Computed values

formula; symmetry; case; functional; result
Mg3ZnO4; #166; +1.6% uniaxial strain along [1-100]; rSCAN; theoretical band-gap energy 4.01 eV
Mg2Sn2P3As; #5; -; LDA; cell volume per atom 25.3 A^3/atom